Computed values

formula; system; method; remark; result
a free-standing (011) film of 8 cation layers cut from polar orthorhombic (Pca21) HfO2; polar axis c, with 1 × (F⁻ added on the positive face and O replaced by F on the negative face) per 37 Å² cell; r²SCAN+rVV10; not checked against measurements; "percent change in the distance between cation planes 1 and 2 with respect to the bulk (counting from the positively polarized surface) -21.8 %; percent change in the distance between cation planes 2 and 3 with respect to the bulk (counting from the positively polarized surface) 10.6 %; percent change in the distance between cation planes 3 and 4 with respect to the bulk (counting from the positively polarized surface) -3.1 %; percent change in the distance between cation planes 4 and 5 with respect to the bulk (counting from the positively polarized surface) 2.5 %; percent change in the distance between cation planes 5 and 6 with respect to the bulk (counting from the positively polarized surface) -2.0 %; percent change in the distance between cation planes 6 and 7 with respect to the bulk (counting from the positively polarized surface) 4.7 %"
substrate-free ZrO2 film 8 cation layers thick, cut parallel to the (-101) plane of the monoclinic P21/c crystal; at +3% biaxial strain, bare; r²SCAN+rVV10; this method missed its lab check; "cation interlayer relaxation Δd_1,2 vs. bulk (counted from the surface inward, top and bottom averaged) -12.8 %; cation interlayer relaxation Δd_2,3 vs. bulk (counted from the surface inward, top and bottom averaged) -5.6 %; cation interlayer relaxation Δd_3,4 vs. bulk (counted from the surface inward, top and bottom averaged) 0.7 %; cation interlayer relaxation Δd_4,5 vs. bulk (counted from the surface inward, top and bottom averaged) -5.2 %"